Simulation summary

DFT-r2SCAN run on Ag2BAsS4 [Pmn21] finished: Vzz(As) = -13.9 ×10²¹ V/m², EFG asymmetry (As) = 0.19, magnitude of the As quadrupole coupling constant = 105 MHz, maximum arsenic nuclear quadrupole resonance (NQR) frequency = 52.8 MHz
DFT-r2SCAN run on Ti2ZrSe4 [C2/m] finished: mean net atomic charge of Zr from Bader analysis = 1.73 e, mean net atomic charge of Ti from Bader analysis = 1.48 e, mean net atomic charge of Se from Bader analysis = -1.17 e
HSE06 with spin–orbit coupling run on ordered CdSnSb1.5P0.5 [C2] finished: hole effective mass along the heaviest direction = 0.61 m_0, hole DOS effective mass = 0.26 m_0, effective DOS Nv (T = 300 K) = 3.3e+18 per cm³
r2SCAN+rVV10 run on BiLiRb2Cl6 [Fm-3m] finished: average Bader volume per Rb atom = 29.8 Å3, average Bader volume per Li atom = 3.5 Å3, average Bader volume per Bi atom = 19.2 Å3, average Bader volume per Cl atom = 32.9 Å3
r2SCAN+rVV10 run on C14H4Br10 [P-1] finished: ΔE(VB1–VB2) = 0.14 eV
DFT-r2SCAN run on Ni3Gd [R-3m] finished: volume scaling exponent of the magnetic moment = 0.43, bulk modulus B = 139 GPa
r2SCAN shifted to the HSE06 gap run on TaCaNa5P4 [Cc] finished: n (E ∥ b, λ = 589 nm) = 2.88, n (λ = 589 nm, E at 19° to a) = 2.95, principal index of refraction at λ = 589 nm with vibration direction 17° from c = 3.05
r2SCAN+rVV10 run on AgICl [C2/m] finished: mean net atomic charge of Ag from Bader analysis = 0.58 e, mean net atomic charge of I from Bader analysis = -0.04 e, mean net atomic charge of Cl from Bader analysis = -0.54 e